a-Te-As-Se-Ge (19 at.% As, 7 at.% Se and 6 at.% Ge, balance Te); r²SCAN with HSE06's shift (remark: a learned potential made the glass); refractive index n at λ = 1550 nm: 4.626
a-Te-Ge-S (34 at.% Ge and 16 at.% S, balance Te); r²SCAN with HSE06's shift (remark: a learned potential made the glass); refractive index n at λ = 1550 nm: 4.068
a-Te-Ge-Sb (14 at.% Ge and 6 at.% Sb, balance Te); r²SCAN with HSE06's shift (remark: a learned potential made the glass); refractive index n at λ = 1550 nm: 4.794
amorphous Sb34As23Se43; r²SCAN with HSE06's shift (remark: a learned potential made the glass); refractive index n at λ = 1550 nm: 3.711
a-Se-Ge-Te (35 at.% Ge and 27 at.% Te, balance Se); r²SCAN with HSE06's shift (remark: a learned potential made the glass); refractive index n at λ = 1550 nm: 3.274
a-Sb-Te-Ge-Se (26 at.% Te, 10 at.% Ge and 9 at.% Se, balance Sb); r²SCAN with HSE06's shift (remark: a learned potential made the glass); refractive index n at λ = 1550 nm: 5.352
a-Te-Ge-Sb (13 at.% Ge and 6 at.% Sb, balance Te); r²SCAN with HSE06's shift (remark: a learned potential made the glass); refractive index n at λ = 1550 nm: 4.761
a-Se-Si (35 at.% Si, balance Se); r²SCAN with HSE06's shift (remark: a learned potential made the glass); refractive index n at λ = 1550 nm: 2.145
a-SbS; r²SCAN with HSE06's shift (remark: a learned potential made the glass); refractive index n at λ = 1550 nm: 3.255
a-Sb-Te-S-Ge (28 at.% Te, 16 at.% S and 6 at.% Ge, balance Sb); r²SCAN with HSE06's shift (remark: a learned potential made the glass); refractive index n at λ = 1550 nm: 4.893
a-Ge-Sb-Se-Te (28 at.% Sb, 20 at.% Se and 13 at.% Te, balance Ge); r²SCAN with HSE06's shift (remark: a learned potential made the glass); refractive index n at λ = 1550 nm: 4.767
a-Te-Ge-Si-Ga (28 at.% Ge, 21 at.% Si and 20 at.% Ga, balance Te); r²SCAN with HSE06's shift (remark: a learned potential made the glass); refractive index n at λ = 1550 nm: 4.332